DFT results

formula	symmetry	case	functional	result
orthorhombic HgMg3O4	Cmmm	Hg antisite on the Mg site, 4f position, fractional coordinates 0.25, 0.25, 0.5, host decomposition products as atomic reservoirs	r2SCAN with HSE06 band edges	ΔEf(q = 0) with the Fermi energy at the VBM 0.21 eV
ilmenite-type O3SnTi	R-3	Nb replacing Ti, at the defect's most favorable μ limit	r2SCAN+rVV10 with HSE06 band edges	ΔEf(q = +1) with the Fermi energy at the VBM -0.36 eV; ΔEf(q = 0) with the Fermi energy at the VBM 0.84 eV; ΔEf(q = -1) with the Fermi energy at the VBM 2.29 eV